DFT results

Within ab initio molecular dynamics (r2SCAN, at a learned potential's melting point), CsCaBi in P4/nmm, tetragonal (remark: with its light atoms made heavier) is found to have a mean atomic D_liq at the calculated Tm (ab initio MD) of 4.0 10⁻⁵ cm²/s.
Within ab initio molecular dynamics (r2SCAN, at a learned potential's melting point), Ca4Rh7Bi6 in Im-3m (remark: with its light atoms made heavier) is found to have a mean atomic D_liq at the calculated Tm (ab initio MD) of 0.9 10⁻⁵ cm²/s.